{"compound": "WCo2", "space_group": "Fd-3m, #227", "system": "at the lattice parameters of TaCo2", "method": "hybrid DFT (HSE06)", "lowest optical phonon at the zone centre (negative if imaginary) [cm⁻¹]": 38.94}
{"compound": "MgHfN2", "space_group": "R-3m, #166", "method": "DFT (r2SCAN)", "lowest optical phonon at the zone centre (negative if imaginary) [cm⁻¹]": 156.5, "mean lattice thermal conductivity at 300 K [W/(m K)]": 19.29, "lattice thermal conductivity across the c axis at 300 K [W/(m K)]": 22.36, "lattice thermal conductivity along the c axis at 300 K [W/(m K)]": 13.17, "mean lattice thermal conductivity at 300 K with a single isotope of each element [W/(m K)]": 19.62}